Calculated properties

| Crystal | System | Functional | Force on O at 55.32 fs (positive back toward the surface) [eV/Å] | Force on O at 71.9 fs (positive back toward the surface) [eV/Å] |
|---|---|---|---|---|
| initially bare TiN(100), then modified (N replaced by O: 1.4 per nm²) | recoil ejection of O from the surface, kick along the outward normal to the O atom, which has 5 O-Ti bonds to the surface and lies 0.14 Å below the highest atom, 0.71 nm² cell at 0 K, one trajectory after a recoil of 8.929 eV | r²SCAN molecular dynamics | 0.51 | 0.13 |